{"compound": "AlOF in the amorphous phase", "system": "reaction Al* + F* + Hacac(g) → Al(acac)* + HF(g) at a top Al atom (originally bonded to 4 F and 2 O), in a rebuilt form of the surface, 1.39 nm² cell", "method": "rev-vdW-DF2//r²SCAN+rVV10", "remark": "not checked against measurements; one site of one small amorphous model", "reaction energy of the ligand's uptake [eV]": -0.87}